Simulation summary

Calculations on the band of the bend of SiH bonded to B and two Si (mixed with the wag of BH2 bonded to two Si; the lower in wavenumber of 2 such; one mode per cell) at the reacting site after the step BH3(g) + H* → BH2* + H2(g) (at a surface Si atom) on H-terminated Si(001)-(2×1) (supercell cross-section 2.4 nm²) with PBEsol (remark: not checked against measurements; the product may have lower forms) yield an infrared intensity per cell for polarization perpendicular to the surface of 0.4 km/mol.
With PBEsol, we obtain for the band of the antisymmetric Si-O stretch of O bonded to two Si (one mode per cell) at the reacting site after the step O-H* + SiMe3Cl → O-SiMe2Cl* + CH4 on amorphous SiO2 with a surface OH density of 4.1 nm⁻² (supercell cross-section 1.5 nm²) (remark: not checked against measurements; one small patch, and a learned potential made the glass; the product may have lower forms; rough, from few k-points) an IR intensity per cell summed over both in-plane directions of 310 km/mol.